Calculated properties

| compound | space group | case | functional | remark | result |
|---|---|---|---|---|---|
| one Nb atom on free-standing graphene with a divacancy whose 4 rim atoms are replaced by N and O in turn | - | where it lands | r2SCAN+rVV10 | this method missed its lab check | magnitude of z relative to the sheet midplane 0.97 angstrom |
| HfB2 | P6/mmm | vacancy-assisted Ca migration, substitutional on the Hf site, paired with V_Hf | optB86b-vdW on r2SCAN geometries | not checked against measurements; activation energies built on it missed their lab check | migration barrier within the (001) plane 6.15 eV; upper bound on the barrier to 3D long-range migration, E_m 8.84 eV; energy of the highest solute–vacancy exchange transition state above the lowest-energy solute–vacancy pair 3.94 eV |
| dissociation of adsorbed SiHOCH3 into adsorbed SiOCH3 and adsorbed H on the Si-terminated (021) surface of ZrSi2 (c < a < b setting) | - | - | optB88-vdW//rev-vdW-DF2 | the same calculation in rev-vdW-DF2 missed its lab check; the barrier may be too low, as DFT didn't follow the whole path | E_TS − E_IS, with the adsorbed reactant as initial state 0.34 eV |
| 4H-SiC slab with SiO2-covered polar surfaces | - | C atom (bonded to 1 C at 1.58 Å and 3 Si at 1.91 to 1.95 Å; 1.7 Å from the defect's centre; 3.2 Å into the 4H-SiC from the interface at the C face (000-1) of 4H-SiC) at a Si vacancy (charge +1; spin moment 1 μB; 3.8 Å into the 4H-SiC from the interface at the C face (000-1) of 4H-SiC) in a stack | HSE06 ΔSCF | atoms' shifts narrowly missed their lab check; one small model of the interface; the mean of any spin-split line; atoms move off their sites | ΔE_B(C 1s) relative to the mean E_B inside the 4H-SiC without the defect 1.23 eV |
| diamond-cubic Ge | - | Mn on a lattice site (Mn(Ge)), charge q = 0, 2S = 3, n_def = 1×10²⁰ cm⁻³ | HSE06 (partly with r2SCAN force constants) + T-matrix and Boltzmann transport | the same calculation in r2SCAN missed its lab check; leaves out scattering by the defect's spin or reorientation; from a small supercell, whose images affect the defect strongly | average inverse phonon lifetime due to defects at 0.5 THz 0.22 ns⁻¹; average inverse phonon lifetime due to defects at 1 THz 5.3 ns⁻¹; average inverse phonon lifetime due to defects at 1.5 THz 91 ns⁻¹; average inverse phonon lifetime due to defects at 2 THz 130 ns⁻¹; average inverse phonon lifetime due to defects at 3 THz 72 ns⁻¹; average inverse phonon lifetime due to defects at 4 THz 22 ns⁻¹ |
| bulk GaSb (F-43m) in which 3.12% of the gallium sites are occupied by cadmium (impurity density 5.5×10²⁰ cm⁻³) | - | neutral dopant repeated periodically, cell clamped at the dopant-free r2SCAN+rVV10 lattice, SO coupling ignored | TASK on r2SCAN geometries | not checked against measurements | VBM shift upon doping, with host-core alignment 0.101 eV; Bloch character retained by the valence band edge 96 %; Cd share of the VB edge 1.8 %; E_C(doped) − E_C(undoped) with the host cores aligned 0.075 eV; spectral weight retained by the conduction band edge 95 %; Cd character at the bottom of the conduction band 0.2 % |
| the first transition state in the aqueous cleavage of the Si-O bond of Si(OH)3-OAl(OH)2(H2O) (a cluster model of a silicate of Al) by HF2⁻ | - | 3 further explicit waters, etchant at 1 mol/L, associative path; at this point: Si-F forms | B3LYP-D4/C-PCM | - | Si–O(leaving group) distance 1.614 angstrom; imaginary frequency magnitude 107 cm^-1; interatomic distance r(Si-F) for the developing bond 2.022 angstrom; ∠(forming bond, bond to LG) 88 ° |
| m-HfO2 | - | S-for-O substitution complexed with a Si-for-Hf substitution (S(O)–Si(Hf)), net charge +1, electron spin 1/2, host O site with 4 bonds to Hf averaging 2.20 Å, symmetry close to C1 | HSE06 | this charge is never the stable one | spin population summed over all Hf atoms 0.03 electrons; spin population summed over all O atoms 0.48 electrons; spin population summed over all S atoms 0.49 electrons; spin population summed over all Si atoms -0.01 electrons |
| bare zinc-blende ZnS(110) | - | O atom (bonded to S and Zn of the surface; O-surface S 1.51 Å, O-surface Zn 1.96 Å; one of 2 alike) of reacted O3 (split into 3 × O (on S and Zn)), surface coverage 0.82 nm⁻² | PBEsol ΔSCF on r2SCAN+rVV10 geometries | not checked against measurements; other products may be lower | O 1s binding energy shift relative to O bonded to O in gas-phase O3 -5.14 eV |
| the reactant complex of the gas-phase addition Nb((CH3)3CN)(N(CH3)2)3 + SiH2Cl2 → Nb(SiH2ClNC(CH3)3)(N(CH3)2)3Cl | - | singlet | ωB97X-D3(BJ) | - | ΔS(298 K, 1 bar) relative to separated reactants -196.4 J/(mol K); N–Si bond length (additional bond between the reactants) 1.95 angstrom; Mayer bond order (MBO) of the additional N–Si bond linking the reactants 0.63; Hirshfeld partial charge summed over the first reactant's atoms 0.22 e |
| amorphous oxide with a metal composition of In:Ga:Zn = 3:2:1 | - | Ga atom (with a share of the trapped electrons; neighbours O at 1.88, 1.91 and 1.93 Å; nearest metal In at 2.96 Å; 1.59 Å from the defect) at an O vacancy (charge 0; the missing O was bonded to 3 In and 1 Ga; nearest metals Ga at 1.6 Å, In at 2.0 Å, In at 2.6 Å, In at 2.6 Å and In at 3.6 Å) | r2SCAN | a learned potential made the glass | increase in s-electron count within the atomic sphere relative to the same atom without the defect 0.09 |
| amorphous ternary oxide containing indium and zinc in a mole ratio of 1 to 1 | - | O atom (bonded to 1 In and 3 Zn; 2.99 Å from the defect) at an O vacancy holding two H (charge +2; as one H on metal and a hydroxyl; the missing O was bonded to 2 In and 2 Zn; nearest metals Zn at 1.9 Å, In at 2.1 Å, Zn at 2.6 Å, In at 3.0 Å and In at 3.6 Å) | r2SCAN | such values missed their lab check; a learned potential made the glass; the sign means little, as η is near 1 | nuclear quadrupole coupling constant C_Q of ¹⁷O 2.45 MHz; EFG tensor asymmetry 1 |